Computed values

TiNiCu2 [F-43m]; r²SCAN; unscreened plasma energy of free electrons 4.87 eV; lowest plasmon 6.75 eV; plasmonic quality −ε1/ε2 at 633 nm 0.07; sunlight absorbed by an opaque piece 41 %; daylight through a 10 nm film 21 %; mean interband ε2 from 800 to 2500 nm 29
CH10BN3 [I41/amd]; r2SCAN+rVV10; nearest neighbours (H–N) 1.01 Å; nearest neighbours (H–B) 1.22 Å; nearest neighbours (C–N) 1.33 Å
BiMnCr2O8 [Cmmm]; r²SCAN; Curie temperature 244 K; mean field temperature 355 K; Curie Weiss temperature -66 K; magnon bandwidth 135 meV
Sr7Ir4O19 [P-1]; r²SCAN; elastic constant (C44) 62.7 GPa; elastic constant (C55) 61.2 GPa; elastic constant (C66) 48.1 GPa; elastic constant (C14) -5.3 GPa; elastic constant (C15) 3.9 GPa; elastic constant (C16) -4.9 GPa
BaHf15O31 [P1]; r²SCAN; hole mass (at 13° from a) 2.2 m_e; hole mass (at 14° from [01−1]) 11 m_e; hole mass (at 15° from [011]) 16 m_e
Pr3UO6Cl3 [P63/m]; r²SCAN; field gradient Vzz (Cl) -2.55 ×10²¹ V/m²; field gradient's asymmetry (Cl) 0.79; quadrupole coupling size (Cl) 5.03 MHz; highest NQR line (Cl) 2.76 MHz
Na2Li3CoO4 [Pnnm]; r2SCAN+U shifted to the HSE06 gap; onset of direct absorption at 1 per μm 3.62 eV; calculated onset above band gap 0.32 eV; onset of direct absorption at 10 per μm 3.85 eV; direct absorption at 589 nm 0.00 per μm; efficiency of an ideal solar cell 0.5 μm thick by direct absorption 1.1 %
ZnMnF4 [Pnc2]; r2SCAN+U; electron mass (along a) 0.49 m_e; electron mass (along c) 0.49 m_e; electron mass (along b) 0.51 m_e